Computed values

We ran ωB97X-D3(BJ) on the vapor-phase protonolysis MeCpPtMe3 + CH3CH2OH → Pt(CH3CH2O)(CH3)3 + MeCpH (MeCpH: 1-methylcyclopentadiene) and found that its Δ‡S at 298 K and 1 bar (singlet PES, referenced to separated reactants) is -189.1 J/(mol K) and its zero-point energy of the singlet transition state relative to the separated reactants is -3.2 kJ mol⁻¹.